Computed values

We ran r²SCAN on an O atom (bonded to 2 In and 2 Zn; to 2 In and 1 Zn without the defect; 2.46 Å from the defect) at interstitial H (charge -1; as H on metal; nearest metals Zn at 1.8 Å, In at 1.9 Å, Zn at 2.5 Å, In at 3.4 Å and Zn at 3.5 Å) in InGaZnO₄ (amorphous, quench rate = 3 K/ps) (remark: not checked against measurements; a learned potential made the glass; usually not the lowest form at this charge; includes a lasting rearrangement of the glass; without the cell's charged background, about 0.2 eV higher per unit of positive charge; with the core hole its sign may differ) and found that its initial-state O 1s core-level binding energy shift relative to the O average in the defect-free film is -0.14 eV and its change in the atom's initial-state O 1s binding energy on introducing the defect is 0.10 eV.